formula; space group; system; method; result; measured
rhombohedral ordered Na₀.₅Li₀.₅NbO₃; R3; -2% uniaxial strain parallel to [0001]; DFT (PBEsol); "lattice constant a 5.363 Å; lattice constant c 13.52 Å; density 4.610 g/cm³; mean distance to the nearest neighbour 1.961 Å; shortest distance from O to its first shell of neighbours 1.886 Å; longest distance from O to its first shell of neighbours 2.290 Å"; -
monoclinic ordered SnS₁.₂₅Se₀.₇₅; Cm; -; PBE+D3(BJ); "lattice constant a 24.41 Å; lattice constant b 3.734 Å; lattice constant c 6.461 Å; density 5.100 g/cm³; mean distance to the nearest neighbour 2.624 Å; β of the conventional cell 105.3 °"; -
alpha-MoSi₂; I4/mmm; under biaxial strain of +1% in the (110) plane; DFT (PBE); "lattice constant a 3.226 Å; lattice constant c 7.949 Å; density 6.107 g/cm³; mean distance to the nearest neighbour 2.617 Å; shortest distance from Si to its first shell of neighbours 2.617 Å; longest distance from Si to its first shell of neighbours 2.668 Å"; "unstrained MoSi2 (I4/mmm): density 6.3 g/cm³ (theoretical (full) density); unstrained MoSi2 (α, tetragonal, I4/mmm): a = 3.206, c = 7.845 Å"
InBiSe₂Te; -; nanosheet; DFT (PBEsol); "lattice constant a 4.114 Å; mean distance to the nearest neighbour 2.831 Å; height between the outermost atoms 6.952 Å; shortest distance from In to its first shell of neighbours 2.695 Å; longest distance from In to its first shell of neighbours 2.695 Å"; -
hexagonal Fe₂SbTe; P-6m2; +1.6% uniaxial strain parallel to [0001]; DFT (PBEsol); "lattice constant a 3.948 Å; lattice constant c 5.015 Å; density 8.857 g/cm³; mean distance to the nearest neighbour 2.551 Å; shortest distance from Sb to its first shell of neighbours 2.603 Å; longest distance from Sb to its first shell of neighbours 2.603 Å"; -
tetragonal ordered Mg₀.₂Hg₀.₈Te; I-4m2; -; DFT (PBEsol); "lattice constant a 4.612 Å; lattice constant c 32.30 Å; density 7.078 g/cm³; mean distance to the nearest neighbour 2.811 Å; shortest distance from Mg to its first shell of neighbours 2.789 Å; longest distance from Mg to its first shell of neighbours 2.789 Å"; -
orthorhombic AlGa₂PAs₂; Imm2; +2.4% uniaxial strain parallel to [001]; DFT (PBE); "lattice constant a 3.977 Å; lattice constant b 11.93 Å; lattice constant c 5.794 Å; density 4.195 g/cm³; mean distance to the nearest neighbour 2.431 Å; shortest distance from P to its first shell of neighbours 2.402 Å"; -
monoclinic ordered Cd₀.₇₅Zn₀.₂₅S₀.₅Se₀.₅; Pm; +1.5% uniaxial strain parallel to [010]; DFT (PBE); "lattice constant a 6.882 Å; lattice constant b 4.246 Å; lattice constant c 7.233 Å; density 4.908 g/cm³; mean distance to the nearest neighbour 2.517 Å; shortest distance from Se to its first shell of neighbours 2.495 Å"; -
orthorhombic Ga₂Cd₃Pt₃; Pmm2; -0.8% uniaxial strain parallel to [001]; DFT (PBE); "lattice constant a 4.179 Å; lattice constant b 7.331 Å; density 11.93 g/cm³; mean distance to the nearest neighbour 2.624 Å; shortest distance from Ga to its first shell of neighbours 2.432 Å; longest distance from Ga to its first shell of neighbours 2.919 Å"; -
tetragonal Al₂GaPAs₂; I-4m2; under biaxial strain of +3% in the (001) plane; DFT (PBE); "lattice constant a 4.128 Å; lattice constant c 16.44 Å; density 3.610 g/cm³; mean distance to the nearest neighbour 2.466 Å; shortest distance from Ga to its first shell of neighbours 2.505 Å; longest distance from Ga to its first shell of neighbours 2.505 Å"; -
rhombohedral ordered Hf₀.₅Zr₀.₅Mo₂N₃; R3; under biaxial strain of +0.8% in the (0001) plane; DFT (PBE); "lattice constant a 5.117 Å; lattice constant c 17.27 Å; density 9.384 g/cm³; mean distance to the nearest neighbour 2.213 Å; shortest distance from Mo to its first shell of neighbours 2.199 Å; longest distance from Mo to its first shell of neighbours 2.254 Å"; -
monoclinic ordered Zr₀.₅Ti₀.₅Cl₄; P2; under biaxial strain of +1% in the (001) plane; r2SCAN+D3(BJ); "lattice constant a 6.132 Å; lattice constant b 7.333 Å; lattice constant c 6.183 Å; density 2.666 g/cm³; mean distance to the nearest neighbour 2.325 Å; shortest distance from Ti to its first shell of neighbours 2.180 Å"; -